Simulation summary

compound; space group; theory; modulus of rigidity (G) [GPa]; tensile modulus [GPa]
Cu2MgIn2S5; C222_1; r2SCAN; 25; 68.2
CaAu2Cd5; Immm; PBEsol; 17; 48
ordered Sr0.5Ca0.5P; P-62m; r2SCAN; 33; 82
Mg2ZrO4; P4_322; r2SCAN; 73; 188
K3FeAs2O6; P-3m1; r²SCAN+U; 35; 87
Ni5Ge; Cmme; r2SCAN; 81; 216
ordered Cs0.4Li0.6Br; C2/m; r²SCAN+rVV10; 9; 24
BaRh2Cu; R3m; r2SCAN; 30; 79
Li9Mn10O20; P1; r²SCAN+U; 66; 165
NaC6H3O4N2·2H2O; P-1; r2SCAN; 10; 25
Sn2Te3; R-3m; r²SCAN+rVV10; 9; 24
Fe5Al6; Immm; r2SCAN; 79; 198
PbMgGa2N4; I-42m; r2SCAN; 75; 193
CaPt4Ge2; P4_2/mnm; r2SCAN; 45; 125
Ba2SiSe4; P21/m; r²SCAN+rVV10; 17; 43
ordered AuBr0.5Cl1.5; P-1; r²SCAN+rVV10; 6; 15
FeCo3Al2; P-3m1; r2SCAN; 117; 292
Cd2Zn2Te3Se; C2; r²SCAN+rVV10; 19; 51
Ba3PdIn2; Pnma; r2SCAN; 6.2; 17
ordered CdTe0.2Se0.8; I-4m2; r2SCAN; 15; 41
half-Heusler ZrPdPb; F-43m; r2SCAN; 53; 137
CaLaCoNbO6; P2_1; r2SCAN; 65; 171
LaMg2H7; P41212; r2SCAN; 48; 116
Mg2NbN3; C2/c; r2SCAN; 76; 197